Calculated properties

Crystal; Symmetry; Case; Theory; Result
YTaN2; R-3m; -; PBEsol; mean atomic volume 11.9 Å³/atom
Li2O; Fm-3m; -1.5% biaxial strain in the (110) plane; PET-OMat-S (machine-learned potential); "total energy per atom referenced to zero strain 2.324 meV/atom; mean in-plane stress σ∥ (positive = tensile) -3.090 GPa"
La2OTeS; Ima2, no. 46; -; r2SCAN+D3(BJ); electron effective mass m* 0.46 m0
KBC; P63/mmc, no. 194; -; r2SCAN+D3(BJ); calculated band gap Eg 0.32 eV
Hf3C; Immm, no. 71; -; r2SCAN; heat of formation -0.51 eV atom⁻¹
TiPt2Se6; P-3m1, no. 164; at 8 GPa; rVV10; density of states within about 0.2 eV of the Fermi energy 0.304 states/eV per atom
TiIn; Pnma, no. 62; -; r2SCAN+D3(BJ); calculated band gap Eg 0.00 eV
SrAs2Se3S; P1, no. 1; -; DD-RSH-CAM; calculated band gap Eg 2.07 eV